Computed values

mBEEF run on IrPt4Pd3 (space group C2/m), neutral Pd-on-Ir antisite, 32-atom cell finished: DOS near EF (about ±0.4 eV) = 1.444 states/eV per atom
HSE12s run on InNi2Y (space group P6_3/mmc) finished: DOS near EF (about ±0.2 eV) = 0.492 states/eV per atom
r2SCAN-L run on ZrSe3 (space group P2_1/m), Ir_{Se} center (site 3 of 3), 1 in 24 finished: DOS near EF (about ±0.4 eV) = 0.160 states/eV per atom, spin polarization around the Fermi energy = -22.86 %, net magnetic moment of the simulation cell (spin only) = 1 μ_B, maximum atom-resolved spin moment = 0.797 μ_B
LDA run on AlGa3TeS2Se (space group Cm) (remark: doubtful: it includes the strain energy of another functional's geometry) finished: formation energy per atom = -0.6 eV/atom
PET-MAD-S 1.6 (machine-learned potential) run on CuZrLa(001) surface (space group Cmcm), 7.4 Å film finished: surface energy γ = 1.3 J/m^2
SevenNet-l3i5 (machine-learned potential) run on CdZnSi2As4 (space group I-4) finished: formation energy per atom = -0.2 eV/atom
SevenNet-l3i5 (machine-learned potential) run on Nb5WGa2 (space group P-4m2) finished: volume per atom = 17 Å³/atom
MACE-MPA-0 (machine-learned potential) run on Rh3Co4 (space group R3m) (remark: without LO-TO splitting) finished: highest optical phonon frequency at Γ = 240 cm⁻¹
r2SCAN+SOC run on In3Te4 (space group R-3m) finished: DOS near EF (about ±0.4 eV) = 0.232 states/eV per atom
LDA run on AlAu4P10 (space group R3m), neutral Al_{Au} center (4-fold site), 30-atom cell finished: DOS near EF (about ±0.4 eV) = 0.155 states/eV per atom
r²SCAN run on Ca2PtAuN (space group P4/mmm), neutral Pt vacancy, 30-atom cell finished: DOS near EF (about ±0.4 eV) = 0.441 states/eV per atom
mBEEF run on Pt3Co (space group R-3m) finished: DOS near EF (about ±0.2 eV) = 1.067 states/eV per atom, average electron speed at the Fermi level = 4.229 10⁵ m/s, spin polarization around the Fermi energy = -14.53 %, maximum atom-resolved spin moment = 2.112 μ_B; vs experiment: Pt3Co (L1_2 ordered, Pm-3m): ordered moment = 1.64 μB (for Co, bulk, chemically ordered, polarized neutron scattering)